{"formula": "MnTiTe₄", "sg": "C2/m, No. 12", "case": "at 4 GPa", "xc": "rev-vdW-DF2", "magnetization M [μ_B/atom]": 0.41}
{"formula": "AlVSc₂O₆", "sg": "R3, No. 146", "xc": "HSE06", "magnetization M [μ_B/atom]": 0.20}